[rev-vdW-DF2] HCHO on an otherwise clean Rh(111) surface, coverage 1.01 per nm², intact: shortest bond from adsorbate C to surface Rh = 2.08 Å